Calculated properties

[r2SCAN meta-GGA] kesterite Cu2ZnSnSe4 (I-4): u_rms of Se along c at 298 K = 0.101 Å, rms thermal displacement of Se atoms normal to the c axis at 298 K = 0.101 Å
[r2SCAN meta-GGA] Ag6 F8 Zn1 (No. 148): u_rms of Ag along c at 298 K = 0.136 Å, rms thermal displacement of Ag atoms normal to the c axis at 298 K = 0.145 Å, u_rms of Zn along c at 298 K = 0.103 Å, rms thermal displacement of Zn atoms normal to the c axis at 298 K = 0.108 Å, u_rms of F along c at 298 K = 0.153 Å, rms thermal displacement of F atoms normal to the c axis at 298 K = 0.142 Å
[r2SCAN+U] olivine FePO4: rms displacement of Fe along the a axis at 298 K = 0.069 Å, rms displacement of Fe along the b axis at 298 K = 0.072 Å, u_rms of Fe along c at 298 K = 0.072 Å, rms displacement of P along the a axis at 298 K = 0.061 Å, rms displacement of P along the b axis at 298 K = 0.068 Å, u_rms of P along c at 298 K = 0.070 Å
[r2SCAN+rVV10] monoclinic Na3YCl6 (No. 14): rms displacement of Na along the a axis at 298 K = 0.184 Å, rms displacement of Na along the b axis at 298 K = 0.155 Å, u_rms of Na along c at 298 K = 0.222 Å, rms displacement of Y along the a axis at 298 K = 0.130 Å, rms displacement of Y along the b axis at 298 K = 0.120 Å, u_rms of Y along c at 298 K = 0.131 Å
[r2SCAN meta-GGA] BaSiO3 (C2/c): rms displacement of Ba along the a axis at 298 K = 0.089 Å, rms displacement of Ba along the b axis at 298 K = 0.089 Å, u_rms of Ba along c at 298 K = 0.085 Å, rms displacement of Si along the a axis at 298 K = 0.079 Å, rms displacement of Si along the b axis at 298 K = 0.080 Å, u_rms of Si along c at 298 K = 0.074 Å
[r2SCAN meta-GGA] CsGdP4O12 (P21/c): rms displacement of Cs along the a axis at 298 K = 0.141 Å, rms displacement of Cs along the b axis at 298 K = 0.146 Å, u_rms of Cs along c at 298 K = 0.117 Å, rms displacement of Gd along the a axis at 298 K = 0.072 Å, rms displacement of Gd along the b axis at 298 K = 0.070 Å, u_rms of Gd along c at 298 K = 0.072 Å
[r2SCAN meta-GGA] B1 Mg3 N3 (No. 123): u_rms of Mg along c at 298 K = 0.078 Å, rms thermal displacement of Mg atoms normal to the c axis at 298 K = 0.077 Å, u_rms of B along c at 298 K = 0.087 Å, rms thermal displacement of B atoms normal to the c axis at 298 K = 0.076 Å, u_rms of N along c at 298 K = 0.081 Å, rms thermal displacement of N atoms normal to the c axis at 298 K = 0.080 Å
[r2SCAN+U+rVV10] Cl7 Mn2 Rb3 (No. 139): u_rms of Rb along c at 298 K = 0.142 Å, rms thermal displacement of Rb atoms normal to the c axis at 298 K = 0.171 Å, u_rms of Mn along c at 298 K = 0.120 Å, rms thermal displacement of Mn atoms normal to the c axis at 298 K = 0.107 Å, u_rms of Cl along c at 298 K = 0.155 Å, rms thermal displacement of Cl atoms normal to the c axis at 298 K = 0.159 Å
[r2SCAN meta-GGA] Gd2 O6 Ti1 Zn1 (No. 14): rms displacement of Gd along the a axis at 298 K = 0.074 Å, rms displacement of Gd along the b axis at 298 K = 0.067 Å, u_rms of Gd along c at 298 K = 0.074 Å, rms displacement of Zn along the a axis at 298 K = 0.077 Å, rms displacement of Zn along the b axis at 298 K = 0.078 Å, u_rms of Zn along c at 298 K = 0.072 Å
[r2SCAN meta-GGA] Nb2 O3 (No. 15): rms displacement of Nb along the a axis at 298 K = 0.050 Å, rms displacement of Nb along the b axis at 298 K = 0.047 Å, u_rms of Nb along c at 298 K = 0.053 Å, rms displacement of O along the a axis at 298 K = 0.065 Å, rms displacement of O along the b axis at 298 K = 0.065 Å, u_rms of O along c at 298 K = 0.068 Å
[r2SCAN+U] Ca1 Ni2 O4 (No. 13): rms displacement of Ca along the a axis at 298 K = 0.088 Å, rms displacement of Ca along the b axis at 298 K = 0.084 Å, u_rms of Ca along c at 298 K = 0.075 Å, rms displacement of Ni along the a axis at 298 K = 0.061 Å, rms displacement of Ni along the b axis at 298 K = 0.055 Å, u_rms of Ni along c at 298 K = 0.067 Å
[r2SCAN+U] F4 Mn1 V1 (No. 65): rms displacement of F along the a axis at 298 K = 0.123 Å, rms displacement of F along the b axis at 298 K = 0.121 Å, u_rms of F along c at 298 K = 0.096 Å
[r2SCAN+rVV10] Ba1 In2 Se2 Te2 (No. 66): rms displacement of Te along the a axis at 298 K = 0.124 Å, rms displacement of Te along the b axis at 298 K = 0.144 Å, u_rms of Te along c at 298 K = 0.113 Å, rms displacement of Se along the a axis at 298 K = 0.124 Å, rms displacement of Se along the b axis at 298 K = 0.122 Å, u_rms of Se along c at 298 K = 0.129 Å
[r2SCAN meta-GGA] Ca1 In2 O4 (No. 62): rms displacement of O along the a axis at 298 K = 0.089 Å, rms displacement of O along the b axis at 298 K = 0.074 Å, u_rms of O along c at 298 K = 0.078 Å
[r2SCAN+U] CsMnF4·2H2O (C2/c): rms displacement of Cs along the a axis at 298 K = 0.171 Å, rms displacement of Cs along the b axis at 298 K = 0.153 Å, u_rms of Cs along c at 298 K = 0.182 Å, rms displacement of Mn along the a axis at 298 K = 0.114 Å, rms displacement of Mn along the b axis at 298 K = 0.140 Å, u_rms of Mn along c at 298 K = 0.129 Å
[r2SCAN meta-GGA] B6 C1 Li1 (No. 38): rms displacement of Li along the a axis at 298 K = 0.124 Å, rms displacement of Li along the b axis at 298 K = 0.091 Å, u_rms of Li along c at 298 K = 0.098 Å, rms displacement of B along the a axis at 298 K = 0.055 Å, rms displacement of B along the b axis at 298 K = 0.058 Å, u_rms of B along c at 298 K = 0.055 Å
[r2SCAN meta-GGA] Ge1 O4 Ti1 (No. 65): rms displacement of O along the a axis at 298 K = 0.067 Å, rms displacement of O along the b axis at 298 K = 0.069 Å, u_rms of O along c at 298 K = 0.060 Å
[r2SCAN meta-GGA] Ba1 O5 Si2 (No. 62): rms displacement of O along the a axis at 298 K = 0.126 Å, rms displacement of O along the b axis at 298 K = 0.127 Å, u_rms of O along c at 298 K = 0.140 Å
[r2SCAN+U] Ca2 Mo3 O8 (No. 2): rms displacement of Ca along the a axis at 298 K = 0.086 Å, rms displacement of Ca along the b axis at 298 K = 0.082 Å, u_rms of Ca along c at 298 K = 0.080 Å, rms displacement of Mo along the a axis at 298 K = 0.068 Å, rms displacement of Mo along the b axis at 298 K = 0.067 Å, u_rms of Mo along c at 298 K = 0.070 Å
[r2SCAN meta-GGA] Al4 O15 Sc2 Sr6 (No. 5): rms displacement of Al along the a axis at 298 K = 0.065 Å, rms displacement of Al along the b axis at 298 K = 0.062 Å, u_rms of Al along c at 298 K = 0.062 Å, rms displacement of O along the a axis at 298 K = 0.093 Å, rms displacement of O along the b axis at 298 K = 0.095 Å, u_rms of O along c at 298 K = 0.091 Å
[r2SCAN meta-GGA] Mn1 S3 Y1 (No. 62): rms displacement of S along the a axis at 298 K = 0.096 Å, rms displacement of S along the b axis at 298 K = 0.092 Å, u_rms of S along c at 298 K = 0.092 Å
[r2SCAN meta-GGA] Cd1 N2 Si1 (No. 33): rms displacement of Cd along the a axis at 298 K = 0.076 Å, rms displacement of Cd along the b axis at 298 K = 0.071 Å, u_rms of Cd along c at 298 K = 0.074 Å, rms displacement of Si along the a axis at 298 K = 0.055 Å, rms displacement of Si along the b axis at 298 K = 0.054 Å, u_rms of Si along c at 298 K = 0.054 Å
[r2SCAN meta-GGA] Au4 S3 Tl2 (No. 59): rms displacement of Tl along the a axis at 298 K = 0.182 Å, rms displacement of Tl along the b axis at 298 K = 0.196 Å, u_rms of Tl along c at 298 K = 0.226 Å, rms displacement of Au along the a axis at 298 K = 0.145 Å, rms displacement of Au along the b axis at 298 K = 0.141 Å, u_rms of Au along c at 298 K = 0.136 Å
[r2SCAN+rVV10] Ge1 O3 Sn1 (No. 148): u_rms of Sn along c at 298 K = 0.090 Å, rms thermal displacement of Sn atoms normal to the c axis at 298 K = 0.085 Å, u_rms of Ge along c at 298 K = 0.102 Å, rms thermal displacement of Ge atoms normal to the c axis at 298 K = 0.060 Å, u_rms of O along c at 298 K = 0.109 Å, rms thermal displacement of O atoms normal to the c axis at 298 K = 0.076 Å